HSE run on tetragonal MoV2Ge2 (#127) finished: elastic constant C33 = 294.2 GPa, elastic constant C44 = 122.8 GPa, Poisson's ratio (Hill average) = 0.281, longitudinal speed of sound in a polycrystal = 6.544 km/s, transverse speed of sound in a polycrystal = 3.613 km/s, elastic Debye temperature = 495.7 K
rVV10 run on tetragonal In2ZnRh4Fe (#123) finished: net magnetic moment = 0.55 μB/atom